DFT results

Compound & Space group & System & Theory & Result \\
\hline
rhombohedral vanadium gallium fluoride (VGaF$_{6}$) & R-3, rhombohedral & - & r2SCAN & lowest optical phonon frequency at Γ (imaginary shown as negative) 137.1 1/cm \\
Na2AgInSe2 & P-6m2 & - & HSE06 & lowest optical phonon frequency at Γ (imaginary shown as negative) -43.00 1/cm \\
K2VI3F & Immm & - & PET-OMat-S (machine-learned potential) & lowest optical phonon frequency at Γ (imaginary shown as negative) 31.41 1/cm \\
hexagonal hafnium vanadium nitride (Hf$_{3}$VN$_{4}$) & P-6m2, hexagonal & - & MACE-MPA-0 (machine-learned potential) & lowest optical phonon frequency at Γ (imaginary shown as negative) 75.81 1/cm \\
trigonal calcium lanthanum palladium arsenide (CaLaPd$_{2}$As$_{2}$) & P-3m1, trigonal & +3.6% [11-20] uniaxial strain & PBEsol & lowest optical phonon frequency at Γ (imaginary shown as negative) 57.58 1/cm \\
rhombohedral diindium sulfide & R-3m, rhombohedral & - & PET-MAD-S 1.6 (machine-learned potential) & lowest optical phonon frequency at Γ (imaginary shown as negative) 48.76 1/cm \\
monoclinic niobium diphosphide & C2/m, monoclinic & - & r2SCAN & lowest optical phonon frequency at Γ (imaginary shown as negative) 173.8 1/cm \\
rhombohedral ordered InAs$_{0.8}$Sb$_{0.2}$ & R3m, rhombohedral & - & LDA & lowest optical phonon frequency at Γ (imaginary shown as negative) 28.01 1/cm \\
BAl4As4Sb & Imm2 & - & r2SCAN & lowest optical phonon frequency at Γ (imaginary shown as negative) 58.71 1/cm; mean κ$_{lat}$ (T = 300 K) 19.18 W/(m K); orientation-averaged phonon thermal conductivity at 300 K for isotopically pure material 19.30 W/(m K) \\
IrPSe & Pmn21 & - & r2SCAN & lowest optical phonon frequency at Γ (imaginary shown as negative) 121.5 1/cm; mean κ$_{lat}$ (T = 300 K) 48.27 W/(m K); orientation-averaged phonon thermal conductivity at 300 K for isotopically pure material 50.26 W/(m K) \\
trigonal scandium indium lead iodide (ScInPbI$_{6}$) & P312, trigonal & - & HSE06 & lowest optical phonon frequency at Γ (imaginary shown as negative) 12.35 1/cm \\
Mn2FeIn & P4/mmm & - & PBEsol & lowest optical phonon frequency at Γ (imaginary shown as negative) 127.7 1/cm \\
trigonal Ga$_{5}$AlN$_{2}$Sb$_{4}$ & P3m1, trigonal & - & PET-OMAD-S (machine-learned potential) & lowest optical phonon frequency at Γ (imaginary shown as negative) 21.03 1/cm \\
hexagonal InSbO$_{2}$ & P6$_{3}$/mmc, hexagonal & - & HSE06 & lowest optical phonon frequency at Γ (imaginary shown as negative) 43.40 1/cm \\
rhombohedral Lu-Ir-Ni compound Lu$_{2}$IrNi$_{3}$ & R-3m, rhombohedral & lattice fixed to that of Sc$_{2}$IrNi$_{3}$ & r2SCAN & lowest optical phonon frequency at Γ (imaginary shown as negative) 98.18 1/cm \\
trigonal CV$_{2}$ & P-3m1, trigonal & shear strain of +3.6% between the [0001] and [1-100] directions & MACE-MPA-0 (machine-learned potential) & lowest optical phonon frequency at Γ (imaginary shown as negative) 182.8 1/cm \\
In4Si3GeO14 & Pm & - & r2SCAN & lowest optical phonon frequency at Γ (imaginary shown as negative) 64.38 1/cm; relative permittivity ε$_{r}$ (electronic contribution, averaged over directions) 3.447; n$_{avg}$ (long-wavelength limit, mean over directions) 1.857 \\
hexagonal gadolinium copper oxide (GdCuO$_{2}$) & P6$_{3}$/mmc, hexagonal & ε$_{biax}$ = -3% in the (0001) plane, all other strains zero & HSE06 & lowest optical phonon frequency at Γ (imaginary shown as negative) 22.50 1/cm \\
tetragonal zirconium(IV) selenide & I-42d, tetragonal & - & PBEsol & lowest optical phonon frequency at Γ (imaginary shown as negative) 47.57 1/cm \\
NaLi3B2F10 & C2/m & -0.5% biaxial strain in the (001) plane & PBEsol & lowest optical phonon frequency at Γ (imaginary shown as negative) -80.87 1/cm \\
orthorhombic lanthanum orthovanadate & Pban, orthorhombic & - & PET-OMAD-S (machine-learned potential) & lowest optical phonon frequency at Γ (imaginary shown as negative) 81.13 1/cm \\
rhombohedral Sn$_{7}$Se$_{5}$Te$_{2}$ & R-3m, rhombohedral & shear strain of +2.25% between the [11-20] and [0001] directions & SevenNet-0 (machine-learned potential) & lowest optical phonon frequency at Γ (imaginary shown as negative) -40.98 1/cm \\
Hf5Mg & P4/mmm & - & r2SCAN & lowest optical phonon frequency at Γ (imaginary shown as negative) 49.23 1/cm \\
trigonal Ga$_{2}$AlN$_{2}$P & P3m1, trigonal & - & PBEsol & lowest optical phonon frequency at Γ (imaginary shown as negative) 54.38 1/cm \\
triclinic Au$_{2}$ZnSnS$_{3}$Se & P1, triclinic & - & r2SCAN & lowest optical phonon frequency at Γ (imaginary shown as negative) 43.31 1/cm \\
triclinic CuHg$_{2}$InTeS$_{3}$ & P1, triclinic & lattice fixed to that of CuHg$_{2}$GaTeS$_{3}$ & r2SCAN & lowest optical phonon frequency at Γ (imaginary shown as negative) 24.08 1/cm \\
L12 TiPd$_{3}$ & - & -2% isotropic strain within the (001) plane & PBEsol & lowest optical phonon frequency at Γ (imaginary shown as negative) 133.9 1/cm \\
rhombohedral perovskite lanthanum gallium oxide & - & uniaxial [1-100] strain of +3.6%, laterally clamped & PBEsol & lowest optical phonon frequency at Γ (imaginary shown as negative) 37.83 1/cm; relative permittivity ε$_{r}$ (electronic contribution, averaged over directions) 5.160; n$_{avg}$ (long-wavelength limit, mean over directions) 2.272 \\
orthorhombic Y-Ru-Ni-Zn compound Y$_{2}$RuNiZn & Imm2, orthorhombic & +1% isotropic strain within the (001) plane & MACE-MPA-0 (machine-learned potential) & lowest optical phonon frequency at Γ (imaginary shown as negative) 90.05 1/cm \\
tetragonal indium gallium aluminum arsenide (InGa$_{2}$Al$_{2}$As$_{5}$) & I-4m2, tetragonal & +1.5% [110] uniaxial strain & GFN1-xTB (tight binding) & lowest optical phonon frequency at Γ (imaginary shown as negative) 29.00 1/cm \\
cubic platinum gold antimonide (Pt$_{6}$AuSb) & Fm-3m, cubic & - & PBEsol & lowest optical phonon frequency at Γ (imaginary shown as negative) 25.83 1/cm \\
anatase TiO2 & I41/amd & -0.8% uniaxial strain along [001] & r2SCAN & lowest optical phonon frequency at Γ (imaginary shown as negative) 135.0 1/cm \\